DFT results

[r2SCAN meta-GGA] AuCuTi (I4mm): density of states at the Fermi level with spin-orbit coupling = 0.37 per eV per atom
[r2SCAN+U+rVV10] VSr3Br8 (C222): hole effective density of states (Nv) at room temperature = 6.4e+20 cm⁻³, energy offset ΔE to the next same-spin valence band = 0.00 eV, energy offset to the valence-band maximum of the other spin channel = 1.54 eV
[r2SCAN meta-GGA] Sn4RuNiCa2 (Amm2), Mössbauer hyperfine parameters of 99Ru: Ru isomer shift relative to Ru metal = -0.52 mm/s, Ru quadrupole coupling constant = -0.30 mm/s, Vzz at the Ru nucleus = -3.92 ×10²¹ V/m², EFG asymmetry (Ru) = 0.89
[r2SCAN+rVV10] C8H20F6N4O6PRh2 (P-1): hole effective density of states (Nv) at room temperature = 1e+21 cm⁻³, energy offset ΔE to the next same-spin valence band = 0.01 eV, energy offset to the valence-band maximum of the other spin channel = 0.01 eV
[r2SCAN shifted to the HSE06 gap + spin-orbit coupling] PbSr3Br8 (C222): direct absorption edge (α = 1 μm⁻¹) = 4.18 eV, calculated absorption onset relative to the band gap = 0.08 eV, direct absorption edge (α = 10 μm⁻¹) = 4.18 eV, direct contribution to the absorption coefficient at 589 nm = 0.00 per μm, limiting efficiency of a 0.5-micrometre-thick solar cell based on the direct absorption spectrum = 0.0 %
[r2SCAN meta-GGA] Au2Pt2Ca5 (Cmce): mean net atomic charge of Ca from Bader analysis = 1.36 e, mean net atomic charge of Pt from Bader analysis = -1.85 e, mean net atomic charge of Au from Bader analysis = -1.56 e
[r2SCAN+rVV10] C12H16N4NiO4S (C2/c): bulk modulus B = 18 GPa
[r2SCAN meta-GGA] Ag2La2GeSi (P3m1): first-neighbor distance r(Ag–Ge) = 2.62 angstrom, first-neighbor distance r(Ag–Si) = 2.62 angstrom, first-neighbor distance r(La–Ge) = 3.19 angstrom, first-neighbor distance r(La–Si) = 3.19 angstrom
[r2SCAN meta-GGA] ZnBaPF (P4/nmm): Zn quadrupolar coupling magnitude = 0.098 MHz, maximum zinc nuclear quadrupole resonance (NQR) frequency = 0.030 MHz, Vzz at the P nucleus = -1.42 ×10²¹ V/m², EFG asymmetry (P) = 0.00, Vzz at the F nucleus = 1.24 ×10²¹ V/m², EFG asymmetry (F) = 0.00
[r2SCAN+rVV10] InLaNa2I6 (R3): first-neighbor distance r(Na–I) = 3.15 angstrom, first-neighbor distance r(La–I) = 3.17 angstrom, first-neighbor distance r(In–I) = 3.36 angstrom
[r2SCAN meta-GGA] ytterbium (Im-3m): density of electronic states at εF = 0.96 per eV per atom
[r2SCAN meta-GGA] Al6GaAg2 (Immm): CIELAB lightness L* = 92, colour parameter a* = 0.00, colour coordinate b* = -1, chroma (C*ab) = 1
[r2SCAN meta-GGA] InIrZr2 (P4/mmm), Mössbauer hyperfine parameters of 193Ir: Ir isomer shift relative to Ir metal = 1.26 mm/s
[r2SCAN meta-GGA] YPd5Ga (P4/mmm): resistivity × MFP, worst axis = 18.0 ×10⁻¹⁶ Ω m²
[r2SCAN meta-GGA] pentacopper silicide (Cmmm): bulk modulus B = 165 GPa
[r2SCAN meta-GGA] Ni2Ca3Ge4 (C2/m): resistivity × MFP, worst axis = 70.9 ×10⁻¹⁶ Ω m²
[r2SCAN meta-GGA] MgZr3As4 (Cmmm): mean ε2 over 800–2500 nm (interband only, no Drude term) = 11
[r2SCAN meta-GGA] CuSrGe (Imm2): mean Bader basin volume V_Bader of Sr = 18.5 Å³, mean Bader basin volume V_Bader of Cu = 20.1 Å³, mean Bader basin volume V_Bader of Ge = 26.7 Å³
[r2SCAN meta-GGA] Ru3CeB2 (P6/mmm): mean net atomic charge of Ce from Bader analysis = 1.39 e, mean net atomic charge of Ru from Bader analysis = -0.26 e, mean net atomic charge of B from Bader analysis = -0.30 e
[r2SCAN meta-GGA] V2Mg2CuO8 (P2_1/c): effective hole mass along a direction tilted 12° from the normal to the a–b plane = 12 m₀, hole effective mass at 12 degrees from the crystallographic a direction = 37 m₀, effective mass of holes in the b direction = 41 m₀
[r2SCAN+rVV10] tristrontium diantimonide (Pnma): number of 5s electrons per antimony atom in filled states = 1.8, normalized first moment of the occupied Sb 5s projected density of states about the VBM = -7.98 eV, number of 5p electrons per antimony atom in filled states = 4.9, normalized first moment of the occupied Sb 5p projected density of states about the VBM = -1.09 eV
[r2SCAN meta-GGA] Li3Ca2IrO6 (C2/m): electron effective mass in a direction tilted 5 degrees from the perpendicular to the ab plane = 7.3 m₀, electron effective mass along the b axis = 7.3 m₀, me* (5° from [100]) = 12 m₀
[r2SCAN meta-GGA] GaMg2La3 (P-3m1): number of 5d electrons per lanthanum atom in filled states = 2.6, centroid of the occupied La 5d PDOS (EF = 0) = -1.25 eV, number of 4f electrons per lanthanum atom in filled states = 0.1, centroid of the occupied La 4f PDOS (EF = 0) = -0.73 eV, number of 4s electrons per gallium atom in filled states = 1.3, centroid of the occupied Ga 4s PDOS (EF = 0) = -5.80 eV
[r2SCAN+U shifted to the HSE06 gap] strontium cobaltite (C222_1): n(0) = 2.67, electronic part of the relative permittivity (εel) = 7.13, refractive index at a wavelength of 589 nm = 3.19, static electronic birefringence = 0.256, Δn at 589 nm = 0.387, direct absorption edge (α = 1 μm⁻¹) = 2.32 eV
[r2SCAN meta-GGA] Ti4HfN6 (Cmcm): Drude plasma energy ħΩ_p = 3.14 eV, Fermi-surface rms average of vF = 3.33 ×10⁵ m/s, λ × ρ0 = 18.3 ×10⁻¹⁶ Ω m², lowest plasma frequency ωp = 1.61 eV, maximum Drude plasma frequency = 4.22 eV, best-axis ρλ = 11.4 ×10⁻¹⁶ Ω m²
[r2SCAN meta-GGA] RhBaSiN (P4/nmm): bulk modulus B = 107 GPa
[r2SCAN+rVV10] AuSnTe3 (P-1): Im ε_inter at ħω = 0.5 eV = 7.7, Im ε_inter at ħω = 0.75 eV = 18, Im ε_inter at ħω = 1 eV = 21, Im ε_inter at ħω = 1.25 eV = 21, Im ε_inter at ħω = 1.5 eV = 15, Im ε_inter at ħω = 2 eV = 13
[r2SCAN meta-GGA] La3In2Ga4 (C2/m): number of 5d electrons per lanthanum atom in filled states = 2.0, centroid of the occupied La 5d PDOS (EF = 0) = -1.70 eV, number of 4f electrons per lanthanum atom in filled states = 0.1, centroid of the occupied La 4f PDOS (EF = 0) = -1.35 eV, number of 5s electrons per indium atom in filled states = 1.0, centroid of the occupied In 5s PDOS (EF = 0) = -6.04 eV
[r2SCAN meta-GGA] AlRu2Si (Fm-3m): first-neighbor distance r(Ru–Al) = 2.54 angstrom, first-neighbor distance r(Ru–Si) = 2.54 angstrom
[r2SCAN meta-GGA] AgCu6 (I4/mmm): Fermi-level DOS projected onto Cu 3d orbitals (per eV per Cu atom) = 0.094, Fermi-level DOS projected onto Ag 4d orbitals (per eV per Ag atom) = 0.050
[r2SCAN meta-GGA] Ga6RuLa (P4/mmm): ratio of absorption cross-section to particle volume for a small sphere suspended in water at wavelengths of 400 to 700 nm = 15 μm²/μm³, ratio of absorption cross-section to particle volume for a small sphere suspended in water at wavelengths of 700 to 1350 nm = 5.7 μm²/μm³
[r2SCAN+rVV10] Pb4Cs3Cl12 (Im-3): E_form = -1.66 eV per atom